Relaxed structures from a DFT study of these cases:
- an O vacancy with 2 N in place of 2 O beside it near the interface of amorphous Al2O3 on β-Ga2O3(-201)
- an O vacancy near the interface of amorphous Al2O3 on β-Ga2O3(-201)

They can include metastable forms and reference structures, such as a clean host or a free molecule. Learned potentials proposed many of the starting structures, and made any amorphous part.

A periodic cell (Al48Ga60N2O159), relaxed in HSE06:
269
Lattice="10.5862 0 0 0.3246 10.5813 0 0 0 25.3893" pbc="T T T"
Al 0.449 9.944 0.023
Ga 5.963 8.691 0.112
Ga 3.662 6.671 0.211
Ga 9.862 2.263 0.347
Ga 7.825 0.151 0.421
Ga 1.672 4.245 0.437
O 3.362 4.865 0.808
O 5.436 6.954 0.771
O 7.597 9.084 1.025
O 0.975 2.676 1.074
O 0.381 5.523 1.069
O 4.755 9.96 1.105
O 9.584 0.472 1.171
O 3.876 1.913 1.24
O 6.2 4.018 1.156
O 8.378 6.138 1.173
O 6.643 1.436 1.264
O 2.605 7.701 1.295
O 10.478 8.502 1.32
O 1.839 10.435 1.32
O 8.815 3.389 1.428
Ga 6.446 5.9 2.01
Ga 4.332 3.771 2.071
Ga 2.067 1.612 2.228
Ga 8.681 8.041 2.19
Ga 3.209 9.287 2.166
Ga 1.03 7.203 2.253
Ga 5.067 0.799 2.415
Ga 7.266 2.905 2.479
Ga 9.37 4.958 2.484
Ga 10.836 10.121 2.628
O 2.753 3.228 3.144
O 4.929 5.324 3.103
O 7.108 7.376 3.147
O 3.316 0.399 3.302
O 5.504 2.531 3.337
O 9.885 6.73 3.271
O 7.662 4.64 3.37
O 2.071 6.044 3.425
O 4.29 8.201 3.424
O 1.481 8.848 3.416
O 0.613 1.094 3.476
O 9.246 9.467 3.453
O 6.453 10.267 3.522
O 8.315 1.774 3.615
O 10.517 3.942 3.575
Ga 3.784 6.508 3.945
Ga 5.987 8.547 4.026
Ga 1.655 4.372 4.059
Ga 7.789 0.112 4.18
Ga 10 2.278 4.151
Ga 9.758 6.902 5.148
Ga 3.216 0.528 5.16
Ga 5.398 2.646 5.195
Ga 7.574 4.771 5.22
Ga 1.391 8.97 5.258
O 4.913 0.964 5.737
O 9.277 5.221 5.733
O 0.863 7.288 5.736
O 7.086 3.086 5.774
O 3.084 9.441 5.753
O 4.25 3.846 5.942
O 1.513 4.5 5.924
O 3.691 6.612 5.852
O 5.889 8.722 5.916
O 7.692 0.263 6.026
O 2.076 1.721 5.959
O 9.881 2.401 6.001
O 6.436 5.975 5.955
O 8.618 8.074 5.985
O 10.798 10.175 5.993
Ga 4.872 5.398 6.928
Ga 1.918 6.241 6.946
Ga 4.127 8.362 6.938
Ga 0.513 1.147 6.979
Ga 8.12 2.036 7.045
Ga 2.69 3.268 6.952
Ga 10.301 4.154 6.989
Ga 7.07 7.502 6.991
Ga 9.243 9.606 7.029
Ga 6.284 10.486 7.011
O 2.559 7.783 7.937
O 9.332 0.795 8.02
O 0.937 2.922 7.983
O 8.746 3.586 8.024
O 3.131 5.041 7.973
O 0.37 5.664 8.005
O 5.306 7.143 7.973
O 4.741 9.905 7.995
O 6.554 1.454 8.052
O 7.473 9.265 8.087
O 1.56 0.06 8.188
O 3.727 2.206 8.185
O 5.915 4.348 8.208
O 8.11 6.425 8.222
O 10.313 8.502 8.189
Ga 3.244 0.52 8.731
Ga 1.411 8.956 8.749
Ga 5.395 2.686 8.754
Ga 7.597 4.772 8.825
Ga 9.798 6.854 8.793
Ga 0.842 3.059 9.844
Ga 3.027 5.178 9.841
Ga 5.239 7.281 9.839
Ga 9.273 0.899 9.895
Ga 7.462 9.378 10.004
O 0.397 1.355 10.338
O 9.225 9.752 10.346
O 2.542 3.494 10.376
O 4.717 5.614 10.413
O 6.929 7.658 10.428
O 3.213 0.626 10.584
O 5.321 2.767 10.621
O 4.109 8.479 10.625
O 1.341 9.065 10.599
O 8.145 2.09 10.707
O 10.285 4.211 10.701
O 7.519 4.876 10.685
O 1.878 6.361 10.654
O 9.698 6.968 10.666
N 6.671 10.408 11.412
Ga 1.44 0.264 11.518
Ga 2.554 7.891 11.616
Ga 6.506 1.677 11.666
Ga 3.529 2.433 11.668
Ga 8.752 3.615 11.721
Ga 5.735 4.561 11.681
Ga 0.304 5.8 11.678
Ga 7.921 6.621 11.739
Ga 10.12 8.709 11.677
Ga 4.723 10.016 11.727
O 10.766 10.281 12.515
O 1.929 1.863 12.552
O 4.157 3.995 12.621
O 8.498 8.25 12.636
O 2.877 9.613 12.626
O 4.554 1.209 12.728
O 6.969 3.29 12.687
O 6.35 6.05 12.716
O 9.136 5.383 12.793
O 0.651 7.53 12.801
O 9.801 2.494 12.939
O 1.348 4.762 12.856
O 3.455 6.846 12.959
O 5.496 8.836 13.032
Ga 7.206 9.441 13.199
Ga 0.878 3.121 13.371
Ga 3.018 5.157 13.472
Ga 5.152 7.166 13.543
Ga 10.137 0.869 13.798
Al 2.772 9.726 14.381
Al 4.659 1.186 14.519
Al 6.901 3.239 14.521
Al 9.14 5.419 14.616
Al 0.533 7.613 14.616
N 6.396 1.544 14.764
O 1.23 0.355 14.882
O 4.36 10.151 15.003
O 8.544 3.813 15.1
O 0.182 5.936 15.125
O 7.257 9.385 15.143
O 0.72 2.901 15.208
O 5.676 4.441 15.194
O 2.112 8.278 15.158
O 9.118 0.883 15.262
O 2.888 5.02 15.271
O 7.991 6.584 15.311
O 3.491 2.296 15.353
O 5.295 7.254 15.38
O 9.959 8.7 15.45
Al 6.417 5.954 15.915
Al 7.236 0.552 16.024
Al 1.844 1.698 15.972
Al 4.064 3.85 16.098
Al 5.541 8.987 16.133
Al 9.604 2.703 16.267
Al 8.389 8.162 16.339
Al 10.284 10.252 16.41
Al 1.353 5.126 16.457
Al 2.318 8.287 16.961
O 5.642 0.024 17.069
O 0.116 1.327 17.12
O 7.993 2.196 17.149
O 10.47 4.136 17.2
O 8.651 10.155 17.248
O 1.475 6.769 17.335
O 6.748 8.037 17.314
O 3.929 8.977 17.268
O 2.628 4.157 17.433
O 6.908 5.194 17.409
O 1.022 9.452 17.448
O 2.602 0.958 17.473
O 5.065 3.499 17.667
O 9.282 7.137 17.689
Al 4.087 0.069 17.892
Al 6.952 3.374 18.094
Al 1.106 0.416 18.279
Al 8.168 5.922 18.373
Al 3.788 4.109 18.724
Al 0.29 7.381 18.687
Al 7.744 0.575 18.786
Al 10.188 4.094 18.929
O 8.441 4.246 19.005
Al 6.619 8.278 19.083
O 6.563 1.913 19.177
O 4.317 0.428 19.643
O 10.686 5.729 19.564
O 2.084 7.895 19.615
O 4.147 5.553 19.663
O 7.454 6.808 19.717
O 4.914 8.335 19.703
O 7.515 9.646 19.69
O 1.14 0.168 19.945
O 9.104 0.686 19.867
O 0.433 2.863 19.866
O 10.277 8.575 19.898
O 3.445 2.931 19.997
Al 3.595 7.174 20.102
Al 5.159 2.057 20.279
Al 1.904 3.063 20.827
Al 1.204 9.092 20.831
Al 9.024 9.611 20.836
Al 4.389 9.702 20.784
Al 10.489 1.268 20.886
O 5.766 3.709 20.976
Al 5 5.294 21.343
Al 0.296 5.814 21.312
Al 7.959 6.496 21.391
O 1.633 4.653 21.675
O 9.211 5.236 21.84
O 4.071 6.862 21.79
O 2.888 9.418 21.756
O 8.623 8.032 21.908
O 10.566 10.236 21.897
O 5.359 1.464 21.972
O 1.543 1.816 21.956
O 0.875 7.319 21.998
O 6.383 6.234 22.075
O 5.51 9.317 22.082
O 9.465 2.205 22.235
O 8.116 10.539 22.324
Al 6.13 0.064 22.744
Al 5.574 3.128 22.759
O 4.261 4.411 22.774
Al 5.461 7.643 22.816
Al 8.86 3.73 22.901
Al 9.241 0.64 23.205
Al 2.62 4.759 23.171
O 7.162 3.686 23.487
Al 3.084 9.406 23.544
Al 1.714 1.717 23.676
Al 0.952 7.372 23.729
Al 8.605 8.305 23.653
O 6.898 7.973 23.977
O 3.03 0.526 24.101
O 2.031 3.407 24.148
O 2.165 6.133 24.212
O 9.839 7.047 24.238
O 4.243 8.15 24.18
O 1.508 8.95 24.259
O 0.216 1.026 24.356
O 5.247 2.409 24.407
O 9.714 4.152 24.412
O 9.4 9.73 24.398
O 6.17 10.494 24.498
O 8.243 1.674 24.685
Al 4.466 0.964 25.145
Al 6.794 2.869 25.142
Al 9.564 5.664 25.299

A periodic cell (Al48Ga60N2O159, charge -1, net moment 1 μB), relaxed in HSE06:
269
Lattice="10.5862 0 0 0.3246 10.5813 0 0 0 25.3893" pbc="T T T"
Al 0.462 9.936 0.029
Ga 5.969 8.685 0.116
Ga 3.672 6.661 0.222
Ga 7.833 0.148 0.424
Ga 9.873 2.254 0.353
Ga 1.684 4.237 0.443
O 3.372 4.856 0.818
O 5.446 6.943 0.772
O 7.607 9.078 1.022
O 0.984 2.668 1.076
O 0.397 5.516 1.068
O 4.762 9.956 1.106
O 9.594 0.467 1.173
O 3.881 1.909 1.244
O 6.203 4.018 1.163
O 8.392 6.135 1.165
O 6.65 1.436 1.263
O 2.61 7.694 1.294
O 10.488 8.494 1.315
O 1.846 10.427 1.321
O 8.809 3.387 1.411
Ga 6.45 5.89 2.018
Ga 4.336 3.764 2.088
Ga 2.072 1.604 2.237
Ga 8.688 8.03 2.185
Ga 3.214 9.28 2.171
Ga 1.037 7.195 2.257
Ga 5.063 0.797 2.425
Ga 7.266 2.903 2.486
Ga 9.375 4.95 2.481
Ga 10.841 10.112 2.63
O 4.93 5.319 3.114
O 7.111 7.37 3.137
O 2.753 3.22 3.151
O 3.311 0.389 3.303
O 5.501 2.529 3.337
O 9.892 6.718 3.262
O 7.663 4.644 3.358
O 2.074 6.029 3.425
O 4.291 8.185 3.412
O 1.479 8.835 3.416
O 9.248 9.459 3.438
O 0.615 1.085 3.475
O 6.458 10.254 3.5
O 8.327 1.764 3.592
O 10.522 3.927 3.562
Ga 3.781 6.499 3.963
Ga 5.986 8.538 4.021
Ga 1.654 4.361 4.075
Ga 7.79 0.105 4.163
Ga 10.004 2.268 4.158
Ga 9.759 6.88 5.142
Ga 3.198 0.519 5.172
Ga 5.384 2.645 5.205
Ga 7.561 4.777 5.214
Ga 1.378 8.954 5.263
O 4.904 0.952 5.704
O 7.085 3.085 5.728
O 9.273 5.2 5.714
O 0.86 7.269 5.73
O 3.071 9.423 5.733
O 4.229 3.837 5.949
O 1.497 4.485 5.935
O 6.413 5.971 5.944
O 3.67 6.601 5.862
O 8.614 8.057 5.942
O 5.866 8.709 5.893
O 7.692 0.26 5.994
O 2.059 1.713 5.965
O 9.875 2.39 5.999
O 10.793 10.165 5.99
Ga 4.855 5.391 6.946
Ga 4.098 8.357 6.946
Ga 0.505 1.13 7.003
Ga 8.111 2.034 7.013
Ga 2.676 3.251 6.981
Ga 10.286 4.146 6.999
Ga 1.898 6.234 6.97
Ga 7.058 7.502 6.969
Ga 9.227 9.588 7.003
Ga 6.262 10.485 6.997
O 2.522 7.786 7.947
O 9.313 0.783 8.006
O 6.535 1.482 7.96
O 0.912 2.904 7.997
O 8.723 3.584 8.005
O 3.102 5.027 7.989
O 0.343 5.666 8.001
O 5.277 7.136 7.969
O 7.47 9.228 7.986
O 4.699 9.903 7.954
O 1.555 0.054 8.213
O 3.714 2.18 8.198
O 5.9 4.328 8.19
O 8.101 6.415 8.194
O 10.288 8.51 8.205
Ga 3.248 0.502 8.803
Ga 5.386 2.658 8.769
Ga 7.573 4.772 8.814
Ga 9.775 6.855 8.811
Ga 1.385 8.963 8.792
Ga 5.19 7.274 9.845
Ga 9.204 0.884 9.875
Ga 0.787 3.029 9.865
Ga 2.986 5.153 9.868
Ga 7.343 9.392 9.893
O 0.309 1.345 10.395
O 2.483 3.471 10.395
O 4.676 5.608 10.408
O 6.896 7.656 10.384
O 9.088 9.772 10.387
N 5.891 0.034 10.639
O 3.068 0.646 10.641
O 5.257 2.869 10.615
O 4.018 8.431 10.636
O 1.266 9.068 10.645
O 8.062 2.094 10.657
O 10.222 4.212 10.664
O 7.484 4.888 10.672
O 1.843 6.323 10.701
O 9.684 6.968 10.671
Ga 6.399 1.593 11.502
Ga 4.707 9.999 11.597
Ga 1.334 0.273 11.656
Ga 3.482 2.423 11.69
Ga 8.663 3.642 11.673
Ga 5.675 4.562 11.696
Ga 0.262 5.751 11.705
Ga 7.888 6.655 11.724
Ga 2.48 7.876 11.681
Ga 10.091 8.73 11.686
O 1.931 1.819 12.641
O 4.096 3.994 12.64
O 8.503 8.218 12.642
O 10.66 10.304 12.622
O 4.662 1.234 12.718
O 6.906 3.285 12.691
O 6.32 6.08 12.695
O 2.864 9.602 12.679
O 9.111 5.413 12.79
O 0.684 7.52 12.802
O 9.613 2.498 12.87
O 1.264 4.646 12.887
O 5.733 8.973 12.898
O 3.489 6.855 12.974
Ga 8.981 0.788 13.335
Ga 0.727 2.955 13.4
Ga 7.449 9.574 13.357
Ga 2.94 5.161 13.463
Ga 5.201 7.321 13.473
Al 2.801 9.7 14.441
Al 4.636 1.183 14.499
Al 6.91 3.381 14.493
Al 9.156 5.476 14.611
Al 0.575 7.62 14.609
N 6.38 1.657 14.914
O 4.439 10.13 14.966
O 8.557 3.863 15.086
O 0.203 5.957 15.133
O 1.315 0.208 15.171
O 9.136 0.953 15.21
O 0.733 2.879 15.23
O 5.682 4.506 15.21
O 2.176 8.206 15.168
O 2.88 5.028 15.272
O 8.033 6.644 15.335
O 5.351 7.351 15.326
O 7.305 9.431 15.265
O 3.528 2.289 15.381
O 10.016 8.727 15.413
Al 6.446 6.048 15.919
Al 1.86 1.688 16.02
Al 7.386 0.584 16.099
Al 4.068 3.882 16.098
Al 9.653 2.685 16.208
Al 5.6 9.035 16.156
Al 10.546 10.329 16.159
Al 8.471 8.271 16.406
Al 1.373 5.14 16.456
Al 2.362 8.286 16.965
O 5.673 0.083 17.092
O 0.142 1.347 17.138
O 8.008 2.212 17.117
O 10.501 4.15 17.191
O 6.769 8.047 17.347
O 3.967 9.013 17.272
O 8.758 10.163 17.256
O 2.67 4.173 17.442
O 6.929 5.227 17.398
O 1.522 6.766 17.362
O 1.06 9.422 17.47
O 2.626 1.002 17.556
O 5.104 3.503 17.669
O 9.321 7.175 17.708
Al 4.112 0.104 17.914
Al 6.988 3.388 18.084
Al 1.103 0.393 18.286
Al 8.201 5.944 18.355
Al 3.828 4.107 18.729
Al 0.331 7.417 18.681
Al 7.8 0.549 18.793
Al 10.218 4.103 18.914
O 8.469 4.26 18.984
Al 6.641 8.274 19.106
O 6.623 1.917 19.182
O 10.71 5.74 19.562
O 2.117 7.9 19.646
O 4.367 0.432 19.671
O 4.183 5.551 19.677
O 7.484 6.803 19.724
O 4.938 8.332 19.724
O 7.551 9.637 19.704
O 9.131 0.685 19.901
O 0.454 2.877 19.876
O 10.31 8.578 19.925
O 1.161 0.17 19.962
O 3.487 2.936 20.011
Al 3.622 7.169 20.119
Al 5.214 2.055 20.284
Al 1.935 3.065 20.822
Al 1.234 9.099 20.845
Al 4.415 9.703 20.797
Al 10.52 1.272 20.898
Al 9.058 9.608 20.852
O 5.806 3.709 20.991
Al 0.325 5.814 21.305
Al 5.031 5.291 21.351
Al 7.989 6.492 21.392
O 1.665 4.654 21.676
O 9.238 5.232 21.843
O 4.096 6.856 21.807
O 2.916 9.424 21.773
O 8.647 8.027 21.919
O 10.598 10.238 21.921
O 5.4 1.467 21.984
O 1.569 1.824 21.961
O 0.901 7.311 22.011
O 6.412 6.235 22.08
O 5.538 9.316 22.092
O 9.489 2.204 22.248
O 8.143 10.53 22.337
Al 6.158 0.062 22.753
Al 5.604 3.127 22.77
O 4.288 4.408 22.782
Al 5.486 7.641 22.824
Al 8.885 3.731 22.905
Al 9.265 0.637 23.214
Al 2.645 4.757 23.173
O 7.189 3.69 23.502
Al 3.105 9.408 23.558
Al 1.732 1.718 23.681
Al 0.975 7.367 23.738
Al 8.625 8.301 23.662
O 6.918 7.969 23.986
O 3.05 0.529 24.108
O 2.052 3.407 24.153
O 2.193 6.131 24.218
O 9.861 7.044 24.243
O 4.267 8.156 24.189
O 1.529 8.946 24.267
O 0.237 1.023 24.363
O 5.269 2.41 24.416
O 9.742 4.151 24.413
O 9.42 9.724 24.406
O 6.19 10.493 24.506
O 8.259 1.666 24.686
Al 4.487 0.965 25.154
Al 6.817 2.869 25.157
Al 9.582 5.66 25.3

A periodic cell (Al48Ga60N2O159, charge -2), relaxed in HSE06:
269
Lattice="10.5862 0 0 0.3246 10.5813 0 0 0 25.3893" pbc="T T T"
Al 0.458 9.95 0.023
Ga 5.968 8.695 0.11
Ga 3.67 6.671 0.217
Ga 9.87 2.263 0.347
Ga 7.829 0.158 0.414
Ga 1.683 4.245 0.442
O 3.371 4.865 0.817
O 5.445 6.95 0.766
O 7.606 9.088 1.017
O 0.982 2.676 1.073
O 0.395 5.526 1.063
O 4.761 9.963 1.103
O 9.593 0.475 1.167
O 3.88 1.918 1.244
O 6.203 4.027 1.163
O 8.391 6.143 1.162
O 6.649 1.444 1.263
O 2.608 7.702 1.292
O 10.487 8.501 1.311
O 1.845 10.435 1.319
O 8.807 3.396 1.408
Ga 6.448 5.897 2.016
Ga 4.335 3.771 2.088
Ga 2.07 1.61 2.236
Ga 8.687 8.038 2.18
Ga 3.214 9.287 2.172
Ga 1.036 7.202 2.259
Ga 5.063 0.803 2.426
Ga 7.266 2.908 2.487
Ga 9.374 4.957 2.479
Ga 10.841 10.118 2.626
O 2.751 3.227 3.147
O 4.929 5.326 3.11
O 7.11 7.377 3.13
O 3.311 0.394 3.302
O 5.5 2.534 3.337
O 9.892 6.724 3.259
O 7.664 4.649 3.357
O 2.076 6.031 3.42
O 4.293 8.186 3.405
O 1.477 8.84 3.414
O 9.247 9.465 3.431
O 0.614 1.091 3.47
O 6.46 10.255 3.493
O 8.331 1.766 3.585
O 10.524 3.929 3.555
Ga 3.781 6.503 3.967
Ga 5.986 8.542 4.021
Ga 1.654 4.366 4.079
Ga 7.79 0.109 4.162
Ga 10.005 2.273 4.16
Ga 9.76 6.881 5.146
Ga 3.2 0.518 5.176
Ga 5.387 2.644 5.213
Ga 7.564 4.777 5.218
Ga 1.377 8.955 5.266
O 4.91 0.946 5.694
O 7.093 3.08 5.717
O 9.28 5.196 5.704
O 0.866 7.265 5.72
O 3.076 9.416 5.72
O 4.229 3.836 5.947
O 1.501 4.482 5.934
O 6.413 5.968 5.943
O 3.673 6.597 5.86
O 8.613 8.057 5.936
O 5.867 8.704 5.888
O 7.695 0.26 5.989
O 2.061 1.713 5.963
O 9.879 2.389 5.998
O 10.792 10.167 5.986
Ga 4.099 8.352 6.946
Ga 0.508 1.129 7.013
Ga 8.115 2.034 7.016
Ga 2.682 3.246 6.992
Ga 10.289 4.144 7.004
Ga 4.859 5.384 6.958
Ga 1.9 6.23 6.973
Ga 7.059 7.501 6.976
Ga 9.226 9.589 7.01
Ga 6.264 10.484 7.002
O 6.537 1.483 7.945
O 2.52 7.786 7.936
O 4.696 9.9 7.94
O 9.314 0.781 8.006
O 0.916 2.901 7.998
O 8.723 3.586 7.995
O 3.105 5.021 7.99
O 0.342 5.668 7.992
O 5.278 7.131 7.968
O 7.47 9.227 7.982
O 1.567 0.045 8.2
O 3.728 2.168 8.193
O 5.907 4.31 8.186
O 8.107 6.406 8.181
O 10.294 8.503 8.193
Ga 3.256 0.495 8.816
Ga 5.396 2.641 8.798
Ga 7.574 4.768 8.822
Ga 9.775 6.853 8.815
Ga 1.387 8.96 8.796
Ga 9.191 0.884 9.888
Ga 0.788 3.019 9.878
Ga 2.995 5.141 9.88
Ga 5.194 7.271 9.855
Ga 7.328 9.405 9.905
O 0.308 1.33 10.378
O 2.49 3.456 10.387
O 4.688 5.598 10.4
O 6.903 7.657 10.368
O 9.085 9.762 10.375
N 5.86 0.066 10.594
O 3.052 0.639 10.641
O 8.046 2.099 10.643
O 5.255 2.87 10.629
O 4.019 8.431 10.631
O 1.269 9.054 10.639
O 10.22 4.203 10.662
O 7.493 4.894 10.668
O 1.848 6.313 10.697
O 9.691 6.956 10.665
Ga 6.391 1.587 11.547
Ga 4.71 10.012 11.608
Ga 1.333 0.267 11.663
Ga 3.48 2.418 11.712
Ga 8.653 3.634 11.69
Ga 5.678 4.555 11.715
Ga 0.263 5.74 11.71
Ga 7.891 6.647 11.724
Ga 2.483 7.87 11.683
Ga 10.088 8.727 11.693
O 1.914 1.821 12.631
O 4.086 3.999 12.637
O 8.511 8.191 12.635
O 10.677 10.293 12.615
O 4.647 1.224 12.72
O 6.903 3.294 12.688
O 6.315 6.092 12.676
O 2.876 9.595 12.68
O 9.114 5.389 12.793
O 0.69 7.503 12.794
O 9.608 2.477 12.86
O 1.266 4.634 12.886
O 5.759 8.982 12.878
O 3.497 6.852 12.968
Ga 8.956 0.761 13.33
Ga 0.712 2.946 13.409
Ga 7.484 9.593 13.352
Ga 2.939 5.162 13.473
Ga 5.21 7.338 13.465
Al 2.816 9.703 14.446
Al 4.705 1.195 14.537
Al 6.877 3.302 14.527
Al 9.146 5.442 14.622
Al 0.57 7.607 14.6
N 6.367 1.662 14.965
O 4.452 10.126 14.98
O 8.544 3.834 15.114
O 0.197 5.944 15.13
O 1.317 0.193 15.174
O 9.149 0.969 15.206
O 0.729 2.876 15.237
O 5.666 4.523 15.187
O 2.175 8.197 15.153
O 2.878 5.023 15.279
O 8.031 6.629 15.325
O 5.346 7.35 15.315
O 7.297 9.406 15.258
O 3.499 2.283 15.369
O 10.015 8.719 15.393
Al 6.438 6.034 15.895
Al 1.865 1.677 16.012
Al 7.335 0.602 16.063
Al 4.086 3.858 16.078
Al 5.602 9.025 16.149
Al 9.649 2.658 16.214
Al 10.516 10.326 16.155
Al 8.461 8.279 16.381
Al 1.369 5.122 16.454
Al 2.354 8.27 16.943
O 0.155 1.331 17.139
O 5.682 0.003 17.161
O 8.07 2.167 17.234
O 10.493 4.146 17.194
O 8.763 10.155 17.214
O 6.774 8.011 17.336
O 3.95 8.984 17.276
O 2.655 4.163 17.445
O 6.927 5.215 17.38
O 1.52 6.757 17.36
O 1.044 9.389 17.475
O 2.631 0.976 17.553
O 5.098 3.517 17.671
O 9.318 7.185 17.697
Al 4.108 0.072 17.925
Al 6.983 3.395 18.081
Al 1.109 0.367 18.271
Al 8.174 5.973 18.336
Al 7.82 0.624 18.726
Al 3.821 4.122 18.717
Al 0.322 7.442 18.656
Al 10.2 4.128 18.91
O 8.455 4.302 19.001
Al 6.648 8.321 19.077
O 6.6 1.946 19.196
O 10.714 5.763 19.557
O 4.344 0.45 19.685
O 4.183 5.567 19.673
O 7.472 6.838 19.712
O 2.12 7.918 19.656
O 4.945 8.36 19.721
O 7.562 9.681 19.671
O 9.128 0.712 19.884
O 0.437 2.905 19.884
O 10.307 8.594 19.919
O 1.156 0.183 19.954
O 3.481 2.963 20.015
Al 3.631 7.189 20.101
Al 5.196 2.071 20.283
Al 1.925 3.088 20.814
Al 1.229 9.113 20.837
Al 9.047 9.643 20.813
Al 4.405 9.718 20.8
Al 10.515 1.294 20.877
O 5.797 3.728 21.006
Al 5.027 5.31 21.347
Al 0.323 5.838 21.293
Al 7.985 6.514 21.37
O 1.659 4.675 21.678
O 9.235 5.257 21.842
O 4.099 6.881 21.797
O 2.908 9.445 21.779
O 8.639 8.05 21.904
O 10.59 10.262 21.91
O 5.386 1.489 21.992
O 1.569 1.844 21.955
O 0.894 7.33 22.012
O 6.413 6.252 22.075
O 5.53 9.336 22.097
O 9.485 2.225 22.246
O 8.136 10.551 22.331
Al 6.153 0.084 22.747
Al 5.598 3.15 22.771
O 4.287 4.439 22.795
Al 5.486 7.657 22.814
Al 8.882 3.754 22.896
Al 9.264 0.652 23.197
Al 2.639 4.773 23.171
O 7.188 3.707 23.506
Al 8.622 8.32 23.642
Al 3.104 9.422 23.558
Al 1.73 1.732 23.672
Al 0.97 7.383 23.736
O 6.917 7.985 23.981
O 3.048 0.545 24.11
O 2.049 3.421 24.151
O 2.189 6.147 24.219
O 9.856 7.062 24.241
O 4.266 8.169 24.188
O 1.528 8.96 24.268
O 0.236 1.037 24.358
O 5.267 2.429 24.42
O 9.739 4.167 24.409
O 9.418 9.739 24.397
O 6.191 10.511 24.504
O 8.257 1.68 24.686
Al 4.488 0.98 25.152
Al 6.819 2.884 25.154
Al 9.581 5.676 25.295
